Calculated properties

Compound; System; Functional; Remark; Result
amorphous phase of In-Ga-Zn-O with 1:1:4 cation stoichiometry; "Zn atom (bonded to 4 O; 3.55 Å from the defect) at interstitial H (charge -1; as H on metal; nearest metals Ga at 1.6 Å, In at 2.2 Å, Zn at 2.5 Å, In at 3.4 Å and Ga at 3.5 Å)"; LAK on r2SCAN geometries; "such values missed their lab check; a learned potential made the glass; usually not the lowest form at this charge; includes a lasting rearrangement of the glass"; ⁶⁷Zn NQCC (C_Q) 9.9 MHz
melt-quenched amorphous InGaZnO4 (quench rate 270 K/ps); "Zn atom (bonded to 4 O; to 5 O without the defect; 3.00 Å from the defect) at interstitial H (charge -1; as H on metal; nearest metals Zn at 1.6 Å, In at 1.8 Å, Zn at 3.0 Å, Ga at 3.2 Å and In at 3.3 Å)"; LAK on r2SCAN geometries; "such values missed their lab check; a learned potential made the glass; usually not the lowest form at this charge; includes a lasting rearrangement of the glass"; ⁶⁷Zn NQCC (C_Q) 35.9 MHz
amorphous Ga-Zn oxide (Ga:Zn = 1:2); Zn atom (bonded to 4 O at 1.96 to 2.03 Å), defect-free, quenched sample 2; HSE06 on r2SCAN geometries; "such values missed their lab check; a learned potential made the glass"; ⁶⁷Zn NQCC (C_Q) -14.7 MHz
amorphous indium zinc oxide with an atomic In:Zn ratio of 1:5; Zn atom (bonded to 4 O at 1.94 to 2.10 Å), quenched structure 2, no defects; LAK on r2SCAN geometries; "such values missed their lab check; a learned potential made the glass; the sign means little, as η is near 1"; ⁶⁷Zn NQCC (C_Q) -14.6 MHz
amorphous phase of In-Ga-Zn-O with 1:3:6 cation stoichiometry; "Zn atom (bonded to 4 O; 3.59 Å from the defect) at an O vacancy holding two H (charge 0; as two H on metals; the missing O was bonded to 1 Ga and 3 Zn; nearest metals Zn at 2.0 Å, Zn at 2.1 Å, Ga at 2.6 Å, Zn at 2.8 Å and Zn at 3.3 Å)"; LAK on r2SCAN geometries; "such values missed their lab check; a learned potential made the glass"; ⁶⁷Zn NQCC (C_Q) 26.9 MHz
amorphous phase of In-Ga-Zn-O with 1:3:2 cation stoichiometry; "Zn atom (bonded to 5 O; to 4 O without the defect; 3.98 Å from the defect) at an O vacancy (charge +2; the missing O was bonded to 2 In and 1 Zn; nearest metals In at 2.2 Å, In at 2.5 Å, Zn at 2.7 Å, Ga at 3.4 Å and Ga at 3.5 Å)"; HSE06 on r2SCAN geometries; "such values missed their lab check; a learned potential made the glass; includes a lasting rearrangement of the glass"; ⁶⁷Zn NQCC (C_Q) -19.6 MHz
amorphous gallium zinc oxide with an atomic Ga:Zn ratio of 1:5; "Zn atom (bonded to 4 O; 3.93 Å from the defect) at interstitial H (charge -1; as a hydroxyl; nearest metals Zn at 2.5 Å, Zn at 2.5 Å, Zn at 2.6 Å, Zn at 2.6 Å and Zn at 3.1 Å)"; HSE06 on r2SCAN geometries; "such values missed their lab check; a learned potential made the glass; metals trap two of the electrons, and in HSE06 such forms are almost never as stable as charge +1; includes a lasting rearrangement of the glass"; ⁶⁷Zn NQCC (C_Q) -18.9 MHz
amorphous phase of In-Ga-Zn-O with 1:1:2 cation stoichiometry; "Zn atom (bonded to 3 O; to 4 O without the defect; 1.65 Å from the defect) at an O vacancy (charge 0; the missing O was bonded to 1 Ga and 2 Zn; nearest metals Ga at 1.5 Å, Zn at 1.6 Å, Zn at 1.7 Å, Zn at 3.2 Å and Ga at 3.3 Å)"; LAK on r2SCAN geometries; "such values missed their lab check; a learned potential made the glass"; ⁶⁷Zn NQCC (C_Q) 17.6 MHz
amorphous phase of In-Ga-Zn-O with 2:1:1 cation stoichiometry; Zn atom (bonded to 4 O at 1.92 to 2.03 Å), quenched structure 5, no defects; HSE06 on r2SCAN geometries; "such values missed their lab check; a learned potential made the glass"; ⁶⁷Zn NQCC (C_Q) -10.9 MHz
amorphous phase of In-Ga-Zn-O with 4:2:3 cation stoichiometry; "Zn atom (bonded to 4 O and 1 H; to 4 O without the defect; 2.01 Å from the defect) at interstitial H (charge -1; as H on metal; nearest metals Zn at 1.6 Å, Zn at 2.0 Å, Ga at 2.5 Å, In at 3.2 Å and In at 3.2 Å)"; r2SCAN; "such values missed their lab check; a learned potential made the glass; usually not the lowest form at this charge"; "⁶⁷Zn NQCC (C_Q) 11.6 MHz; electric-field-gradient (EFG) asymmetry η 0.28"
amorphous indium zinc oxide with an atomic In:Zn ratio of 1:3; "Zn atom (bonded to 4 O; 2.38 Å from the defect) at interstitial H (charge -1; as a hydroxyl; nearest metals Zn at 2.4 Å, Zn at 2.5 Å, Zn at 2.6 Å, Zn at 2.6 Å and Zn at 2.7 Å)"; r2SCAN; "such values missed their lab check; a learned potential made the glass; it may ionize in a larger cell; metals trap two of the electrons, and in HSE06 such forms are almost never as stable as charge +1"; "⁶⁷Zn NQCC (C_Q) -21.1 MHz; electric-field-gradient (EFG) asymmetry η 0.72"
amorphous phase of In-Ga-Zn-O with 3:2:1 cation stoichiometry; "Zn atom (bonded to 5 O; 2.69 Å from the defect) at interstitial H (charge +1; as a hydroxyl; nearest metals In at 2.4 Å, In at 2.6 Å, Ga at 2.6 Å, Ga at 2.6 Å and Zn at 2.7 Å)"; LAK on r2SCAN geometries; "such values missed their lab check; a learned potential made the glass"; ⁶⁷Zn NQCC (C_Q) 19.9 MHz
amorphous indium zinc oxide with an atomic In:Zn ratio of 1:1; Zn atom (bonded to 4 O at 1.87 to 2.34 Å), quenched structure 1, no defects; r2SCAN; "such values missed their lab check; a learned potential made the glass"; "⁶⁷Zn NQCC (C_Q) 47.3 MHz; electric-field-gradient (EFG) asymmetry η 0.25"
amorphous phase of In-Ga-Zn-O with 2:1:2 cation stoichiometry; Zn atom (bonded to 4 O at 1.94 to 2.08 Å), quenched structure 4, no defects; r2SCAN; "such values missed their lab check; a learned potential made the glass"; "⁶⁷Zn NQCC (C_Q) -24.8 MHz; electric-field-gradient (EFG) asymmetry η 0.49"
amorphous indium zinc oxide with an atomic In:Zn ratio of 2:1; Zn atom (bonded to 5 O at 1.96 to 2.35 Å), quenched structure 2, no defects; LAK on r2SCAN geometries; "such values missed their lab check; a learned potential made the glass"; ⁶⁷Zn NQCC (C_Q) 12.0 MHz
amorphous phase of In-Ga-Zn-O with 1:2:1 cation stoichiometry; "Zn atom (bonded to 4 O; 3.98 Å from the defect) at an O vacancy (charge +2; the missing O was bonded to 2 Ga and 1 Zn; nearest metals Zn at 2.2 Å, Ga at 2.3 Å, Ga at 2.6 Å, Zn at 3.3 Å and Zn at 3.5 Å)"; HSE06 on r2SCAN geometries; "such values missed their lab check; a learned potential made the glass"; ⁶⁷Zn NQCC (C_Q) -20.7 MHz